Calculated properties

Calculations on Ga replacing C in 4H-SiC (Wyckoff 2b site, 4-fold coordinated by Si, mean neighbour distance 1.88 Å) with DD-RSH-CAM yield a minimum Ga–Si interatomic distance in charge state 0 of 2.16 Å, an off-center displacement of Ga (charge state 0) of 0.05 Å, a minimum Ga–Si interatomic distance in charge state -1 of 2.15 Å and an off-center displacement of Ga (charge state -1) of 0.00 Å.